DFT results

| Compound | Symmetry | Theory | Remark | Energy of mixing from WO3 and MoO3 in the P-421m structure [meV/atom] |
|---|---|---|---|---|
| MoW3O12 | No. 8 | PBE0 | doubtful: the cell and its end members may not have kept one structure | 1.989 |